DFT results

| Compound | Symmetry | Theory | net magnetization [μB/atom] |
|---|---|---|---|
| SrAs | Immm | r2SCAN | 0.00 |
| Ba3SrPt3Si20 | Pm-3n | r2SCAN | 0.00 |
| Zr6Pd16Si7 | R3m | r2SCAN | 0.00 |
| Ca7Mg2Te4Se5 | P-3m1 | r2SCAN | 0.00 |